{"compound": "CaAl₂O(BO₃)₂", "space_group": "R-3c", "system": "fluorine substituting for oxygen, Wyckoff site 6a, (x, y, z) = (0, 0, 0.25), atomic chemical potentials minimizing the defect formation energy", "method": "r²SCAN with HSE06 band edges", "formation energy with Fermi level at valence band top (charge +1) [eV]": -3.13, "formation energy with Fermi level at valence band top (charge 0) [eV]": 2.56, "formation energy with Fermi level at valence band top (charge -1) [eV]": 7.50}
{"compound": "CsNiI3", "space_group": "P63/mmc", "system": "(10-11) surface, ending in I (out of CsI) over Ni, CsI and 2 I, from the bulk band edges", "method": "HSE06", "ionization energy [eV]": 6.15}
{"compound": "Al₂AsP", "space_group": "P-4m2", "system": "antisite phosphorus on the aluminum sublattice", "method": "HSE06", "transition level above valence band (+2/+1) [eV]": 1.05, "transition level below conduction band (+2/+1) [eV]": 0.87, "transition level above valence band (+1/0) [eV]": 1.42, "transition level below conduction band (+1/0) [eV]": 0.50}
{"compound": "EuAl3(BO3)4", "space_group": "C2", "system": "(100) surface, ending in O over half a plane of O, AlB, half a plane of O and O, from the bulk band edges", "method": "HSE06", "ionization energy [eV]": 8.09}
{"compound": "CrSnO₄", "space_group": "Cmmm", "method": "r²SCAN", "volume [Å³ per atom]": 10.8}
{"compound": "ZnInPS", "space_group": "R3m", "system": "carbon substituting for phosphorus", "method": "r²SCAN with HSE06 band edges", "transition level above valence band (0/-1) [eV]": 0.05, "transition level below conduction band (0/-1) [eV]": 1.64}
{"compound": "Ga4TiO8", "space_group": "C2/m", "system": "interstitial O", "method": "r²SCAN with HSE06 band edges", "transition level above valence band (+2/+1) [eV]": 1.21, "transition level below conduction band (+2/+1) [eV]": 3.05, "transition level above valence band (+1/0) [eV]": 1.54, "transition level below conduction band (+1/0) [eV]": 2.72, "transition level above valence band (0/-2) [eV]": 2.32, "transition level below conduction band (0/-2) [eV]": 1.94}
{"compound": "FeNb₃S₆(0001) slab", "space_group": "P6₃22", "system": "terminated by half a layer of Fe over 3 S", "method": "r²SCAN", "moment within spheres of topmost atoms (Fe) [μB]": 2.97}
{"compound": "ReO3-type AlF₃(110) slab", "system": "terminated by half a layer of F over AlF", "method": "r²SCAN", "outer atoms move out from slab middle (F) [Å]": 0.21}
{"compound": "InSb-I", "system": "interstitial indium", "method": "r²SCAN+rVV10 with HSE06 band edges", "transition level above valence band (+1/0) [eV]": 0.36, "transition level below conduction band (+1/0) [eV]": 0.00}
{"compound": "CsK2Sb", "space_group": "Fm-3m", "system": "Te on Sb's site, in the growth that favours it most", "method": "r²SCAN+rVV10 with HSE06 band edges", "remark": "further charges may be stable", "formation energy with Fermi level at valence band top (charge +1) [eV]": -0.63, "formation energy with Fermi level at valence band top (charge 0) [eV]": 1.12}
{"compound": "V₂S₃(010) slab", "space_group": "P-1", "system": "terminated by VS₂ over V₂S₂", "method": "r²SCAN", "work function [eV]": 5.41}
{"compound": "La2Au5Al8Si2", "space_group": "Cmmm", "system": "(001) surface, ending in La2Au2Al4 over Au3Al4Si2", "method": "r²SCAN", "work function [eV]": 3.71}
{"compound": "Bi6Ti3RuO18", "space_group": "P1", "system": "(10-1) surface, ending in O over Bi", "method": "r²SCAN", "work function [eV]": 5.61}
{"compound": "La2Ag2O2TeSe", "space_group": "P4mm", "system": "N on Te's site", "method": "r²SCAN with HSE06 band edges", "transition level above valence band (+1/-1) [eV]": 0.53, "transition level below conduction band (+1/-1) [eV]": 1.52}
{"compound": "LiGaCl₄(100) slab", "space_group": "P2₁/c", "system": "terminated by Cl over GaCl", "method": "r²SCAN", "surface energy [J/m²]": 0.10}